Computed values

formula	symmetry	system	functional	remark	result
wurtz-stannite Li<sub>2</sub>CdSnS<sub>4</sub>	-	-	r2SCAN+rVV10	-	formation energy -1.01 eV atom⁻¹
rhombohedral HgGaSbTe	R3m	-	r2SCAN+rVV10	-	bulk elastic modulus 49 GPa
orthorhombic ordered CdTe<sub>0.25</sub>Se<sub>0.75</sub>	Pmm2	-	B3LYP	-	ε(0) 10.9
tetragonal sodium zinc indium telluride NaZn<sub>2</sub>InTe<sub>4</sub>	I-42m	-	strained cells' levels (r2SCAN, without spin-orbit coupling)	-	deformation potential E<sub>def</sub> of the valence band 1.2 eV
Ta3Se	P4/nmm	-	r²SCAN	-	second-largest principal plasma energy ħω_p as a fraction of the largest 1; solar absorptance of a flat surface 44 %; visible light transmittance of a film 10 nm thick 31 %; negative of the ratio of the real to the imaginary part of the permittivity at 633 nm 0.13; 633 nm reflectivity 53 %; polarised reflectance contrast ΔR at 633 nm 10 points
rhombohedral lithium zirconium tungsten oxide Li<sub>2</sub>ZrWO<sub>6</sub>	R3	-	GGA-PBEsol	-	mean atomic volume 10.7 Å^3/atom
Rb2HgSnS4	C2	-	DD-RSH-CAM with spin-orbit coupling	-	calculated E<sub>g</sub> 3.70 eV
orthorhombic Ti-Cu-In compound TiCuIn	Cmcm	-	r²SCAN	-	mean atomic volume 16.4 Å^3/atom
orthorhombic ordered Sc<sub>0.5</sub>Ga<sub>0.5</sub>N	Pmc2<sub>1</sub>	-	HSE	-	calculated E<sub>g</sub> 3.65 eV
orthorhombic Dy-Ni-Cd compound Dy<sub>2</sub>Ni<sub>2</sub>Cd<sub>3</sub>	Cmmm	(061)-oriented surface, spin-paired calculation	r²SCAN	-	workfunction 3.59 eV
cubic manganese iron boride Mn<sub>2</sub>Fe<sub>21</sub>B<sub>6</sub>	Fm-3m	-	r²SCAN	the magnetic order is undecided	maximum local moment m<sub>max</sub> 3.81 Bohr magnetons; volume magnetization μ<sub>0M</sub> 1.61 T; abs((N_↑ − N_↓)/(N_↑ + N_↓)) at E<sub>F</sub> 29 %; energy of the lowest non-ferromagnetic order relative to the ferromagnetic state -11 meV per magnetic atom
monoclinic magnesium mercury telluride MgHg<sub>2</sub>Te<sub>3</sub>	Cc	-	HSE	-	calculated E<sub>g</sub> 0.99 eV